r2SCAN meta-GGA run on tetragonal TaMo intermetallic (space group P4/nmm), (101) facet finished: surface energy = 3.23 J/m²
r2SCAN+rVV10 run on PbSiF6 (space group P-1), (012) surface finished: surface energy = 0.44 J/m²
r2SCAN meta-GGA run on monoclinic cesium iron aluminum fluoride CsFeAl2F9(021) (space group C2/c) (remark: may be polar) finished: surface energy = 0.77 J/m²
r2SCAN meta-GGA run on orthorhombic TiNbRu2 intermetallic (space group Cmmm), (120) facet finished: surface energy = 2.25 J/m²